WSi2 (I4/mmm), free-standing 1.14 nm thick (110) film, 5 atomic layers, with 5.6 Cl atoms/nm² adsorbed in an ordered layer on the top face; DFT-r2SCAN; adsorption height of Cl relative to the highest film atom: 2.37 Å; shortest Cl(ads)–W interatomic distance: 2.37 Å
copper (Cu) (Fm3̄m, No. 225), freestanding 1.24-nm-thick (111)-oriented thin film, 6 layers of atoms, upper face decorated with ordered chlorine adatoms at an areal density of 9 nm⁻²; DFT-r2SCAN; adsorption height of Cl relative to the highest film atom: 2.04 Å; shortest Cl(ads)–Cu interatomic distance: 2.38 Å